r2SCAN+SOC predicts that MoNbW<sub>2</sub> (space group P-1, No. 2) has a DOS near E<sub>F</sub> (about ±0.4 eV) of 0.424 states/eV per atom and an E<sub>mix</sub> (ref. WMo and WNb, both P21/m) of -47.35 meV atom⁻¹.
MS0 predicts that hexagonal titanium diboride has a DOS near E<sub>F</sub> (about ±0.4 eV) of 0.141 states/eV per atom.
HISS predicts that Ni<sub>6</sub>Ru<sub>3</sub>WMo<sub>2</sub> (space group C2/m, No. 12) (-3.6% biaxial strain in the (001) plane, other dimensions held) has a DOS near E<sub>F</sub> (about ±0.4 eV) of 0.456 states/eV per atom, an energy relative to the unstrained structure of 79.72 meV atom⁻¹ and an average in-plane stress (tensile positive) of -32.29 GPa.
LDA gives Ti<sub>5</sub>S<sub>2</sub>Se<sub>6</sub>Te<sub>2</sub> (space group P3m1, No. 156) a DOS near E<sub>F</sub> (about ±0.4 eV) of 0.471 states/eV per atom.
HSE06 predicts that C11b Ni<sub>2</sub>Ta has a DOS near E<sub>F</sub> (about ±0.4 eV) of 0.298 states/eV per atom and a highest Γ-point phonon frequency of the simulation cell of 266.8 1/cm.
vdW-DF2 predicts that Ga<sub>5</sub>AlCo<sub>4</sub>Rh<sub>2</sub> (space group I4/mmm, No. 139) has a DOS near E<sub>F</sub> (about ±0.4 eV) of 0.467 states/eV per atom, a spin polarization P close to the Fermi level of 13.33 % and a largest atomic spin magnetic moment of 0.284 Bohr magnetons.
r²SCAN predicts that AuCu<sub>2</sub>AsSe<sub>4</sub> (space group I-42m, No. 121) has a DOS near E<sub>F</sub> (about ±0.4 eV) of 0.302 states/eV per atom and a highest Γ-point phonon frequency of the simulation cell of 230.4 1/cm.
HSEsol gives YHfAg (space group P21/m) a DOS near E<sub>F</sub> (about ±0.4 eV) of 0.600 states/eV per atom.
HSE06 predicts that Bi<sub>3</sub>ScLu<sub>5</sub>Te<sub>3</sub> (space group Cm, No. 8) has a DOS near E<sub>F</sub> (about ±0.4 eV) of 0.388 states/eV per atom and an E<sub>mix</sub> (ref. Sc<sub>2</sub>BiTe and Lu<sub>2</sub>BiTe, both R-3m) of 1.399 meV atom⁻¹.
PBEsol predicts that Hf<sub>6</sub>C<sub>2</sub>O (space group P-31m, No. 162) has a DOS near E<sub>F</sub> (about ±0.4 eV) of 0.716 states/eV per atom, a G<sub>Hill</sub> of 89.14 GPa, a Young's modulus E in the Hill approximation of 228.6 GPa, a C<sub>11</sub> of 307.5 GPa, a C<sub>12</sub> of 108.6 GPa and a C<sub>13</sub> of 111.9 GPa.
PBEsol predicts that Ru<sub>4</sub>Nb<sub>5</sub>Hf<sub>3</sub> (space group I4/mmm, No. 139) (-2% uniaxial strain along [001]) has a DOS near E<sub>F</sub> (about ±0.4 eV) of 0.825 states/eV per atom, an energy relative to the unstrained structure of 3.529 meV atom⁻¹ and a tension-positive uniaxial stress of -3.165 GPa.
PBEsol gives Rh<sub>4</sub>Ti<sub>2</sub>SiGe (space group Cmmm, No. 65) (remark: doubtful: it relaxed to a cell whose proportions differ from the given one's by over 8%) a DOS near E<sub>F</sub> (about ±0.4 eV) of 0.532 states/eV per atom, a G<sub>Hill</sub> of 74.44 GPa, a Young's modulus E in the Hill approximation of 201.9 GPa, a highest Γ-point phonon frequency of the simulation cell of 358.9 1/cm, an E<sub>mix</sub> (ref. TiRh<sub>2</sub>Si and TiRh<sub>2</sub>Ge, both I4/mmm) of 1.549 meV atom⁻¹ and a VRH Poisson's ratio of 0.356.